First-principles data

1. near-interfacial As vacancy in the Al2O3/GaAs(001) heterostructure (Ga-terminated substrate), 7.6 Å deep in GaAs, measured from interface 1 (upper cation-terminated (001) face of GaAs against Al2O3), 4 Ga neighbours: HSE06 (remark: one site in one model; one charge is only metastable; this method missed its lab check) vertical transition level relative to the valence band maximum of GaAs, q = +2 → +1 0.38 eV, reorganization energy in the final charge state, q = +2 → +1 0.70 eV, ΔQ = (Σ mi ΔR_i²)^½ between charge states +2 and +1 10.3 amu^½ Å